Calculated properties

crystal  space group  theory  lowest optical phonon at the zone centre (negative if imaginary) [cm⁻¹]
Cr1 Hf2 Si2  P4/mbm, #127  SevenNet-0 (machine-learned potential)  58.28
Co5 Ga2 Mn1  I4/mmm, #139  GGA-PBEsol  160.1
HfTiPd4Al2  P-6m2  GGA-PBEsol  75.17
Al1 Mg3 Sr4  P4/mmm, #123  GGA-PBEsol  54.36